Computed values

the gas-phase ligand-exchange reaction HfCl4 + SiF4 → HfCl3F + SiClF3 was studied in ωB97M-V//ωB97X-D3(BJ) (remark: not checked against measurements), where its heat of reaction ΔH at 298 K equals 29.7 kJ mol⁻¹, its ΔG_rxn (100 °C, 1 bar) equals 19.9 kJ mol⁻¹, its ΔG_rxn (200 °C, 1 bar) equals 17.0 kJ mol⁻¹, its ΔG_rxn (300 °C, 1 bar) equals 14.0 kJ mol⁻¹ and its ΔG_rxn (400 °C, 1 bar) equals 10.9 kJ mol⁻¹. Within r2SCAN-D4//ωB97X-D3(BJ), the gas-phase oxygen atom transfer reaction Pt(PF3)3 + N2O → PtO(PF3)3 + N2 (remark: the same calculation in ωB97M-V missed its lab check on transition metals' reaction enthalpies; a species has a lower, rearranged form; strong spin-orbit coupling is left out; a species is a high-lying triplet, not what would really form) is found to have a heat of reaction ΔH at 298 K of 78.4 kJ mol⁻¹. Within CCSD(T)//ωB97X-D3(BJ), the gas-phase protolysis Si(CH3)3(N(CH3)2) + CH3C(O)OH → Si(CH3)3(OC(CH3)(O)) + HN(CH3)2 is found to have a heat of reaction ΔH at 298 K of -49.2 kJ mol⁻¹. the reaction of Ir(EtCp)(CO)2 with OH in the gas phase to form Ir(cyclo[C(CH2CH2)CHCHCHCH])(CO)2 + H2O was studied in r2SCAN-D4//ωB97X-D3(BJ) (remark: the same calculation in ωB97M-V missed its lab check on transition metals' reaction enthalpies), where its heat of reaction ΔH at 298 K equals -75.5 kJ mol⁻¹. Within ωB97M-V//ωB97X-D3(BJ), the gas-phase oxidative addition Pt(acac)2 + CH3OH → PtH(CH3O)(acac)2 (acac: acetylacetonate) (remark: this method missed its lab check on transition metals' reaction enthalpies) is found to have a heat of reaction ΔH at 298 K of 99.5 kJ mol⁻¹, a ΔG_rxn (100 °C, 1 bar) of 159.5 kJ mol⁻¹, a ΔG_rxn (200 °C, 1 bar) of 176.2 kJ mol⁻¹, a ΔG_rxn (300 °C, 1 bar) of 192.9 kJ mol⁻¹ and a ΔG_rxn (400 °C, 1 bar) of 209.4 kJ mol⁻¹. Within PBE0-D3(BJ)//ωB97X-D3(BJ), the gas-phase ligand-exchange reaction MoH2Cl3 + AlH3 → MoH3Cl2 + AlH2Cl (remark: not checked against measurements) is found to have a heat of reaction ΔH at 298 K of -59.8 kJ mol⁻¹. the gas-phase ligand exchange WOF4 + Al(N(CH3)2)3 → WO(N(CH3)2)F3 + Al(N(CH3)2)2F was studied in PW6B95-D3(BJ)//ωB97X-D3(BJ) (remark: not checked against measurements), where its heat of reaction ΔH at 298 K equals -82.6 kJ mol⁻¹. Within r2SCAN-D4//ωB97X-D3(BJ), YCl3 + CH3 → YCl2 + CH3Cl (abstraction, gas phase) (remark: the same calculation in ωB97M-V missed its lab check on transition metals' reaction enthalpies) is found to have a heat of reaction ΔH at 298 K of 177.9 kJ mol⁻¹.